Simulation summary

crystal & case & theory & remark & result \\
\hline
an antiparallel bilayer of GaSe-type AlS on GaS in AbbA AccA stacking & sites lettered from the bottom, anions in capitals, strained to a common lattice & LDA & not checked against measurements & energy difference from the AbbA BaaB stacking 48.28 meV per unit cell; vdW gap d$_{vdW}$ (atomic plane to atomic plane) 3.705 angstrom; electrostatic potential step Δφ across the slab (vacuum above minus below) 8.5 mV \\
bilayer of GaSe-type Ga2SSe (S-Ga-Ga-Se from the bottom) on GaSe midway between AbbA BaaB and AbbA CbbC stacking & site letters run upward, cations lowercase and anions uppercase, layers constrained to equal in-plane lattice constants & optB86b-vdW & not checked against measurements; sensitive to the choice of valence shells & energy difference from the AbbA BaaB stacking 12.92 meV per unit cell; vdW gap d$_{vdW}$ (atomic plane to atomic plane) 3.282 angstrom \\